transition state of the gas-phase ligand metathesis of NbI₅ with BCl₃ yielding NbClI₄ and BCl₂I, step 2 of 2 along the singlet reaction coordinate by ωB97X-D3(BJ) -> niobium–iodine distance for the bond that the reaction cleaves 2.99 Å, MBO(Nb–I) for the bond broken during the reaction 0.55, boron–chlorine distance for the bond that the reaction cleaves 2.47 Å, MBO(B–Cl) for the bond broken during the reaction 0.29, niobium–chlorine distance for the bond that the reaction forms 2.40 Å, niobium-chlorine bond order from Mayer analysis for the bond that the reaction forms 0.89
reactant complex (RC) for the ligand-exchange reaction NbI₅ + SiH(CH₃)₃ → NbHI₄ + SiI(CH₃)₃ in the gas phase, S = 0 by ωB97X-D3(BJ) -> niobium–iodine distance for the bond that the reaction cleaves 2.66 Å, MBO(Nb–I) for the bond broken during the reaction 1.22, silicon–hydrogen distance for the bond that the reaction cleaves 1.52 Å, MBO(Si–H) for the bond broken during the reaction 0.59, niobium–hydrogen distance for the bond that the reaction forms 1.98 Å, niobium-hydrogen bond order from Mayer analysis for the bond that the reaction forms 0.22